Computed values

According to DFT (PBEsol), Y₂Sc₂AlInN₆ in P2/m (ε_biax = -4.5% in the (001) plane, all other strains zero) has an energy relative to the unstrained structure of 83.16 meV atom⁻¹ and an average in-plane normal stress (+ tensile, − compressive) of -26.69 GPa.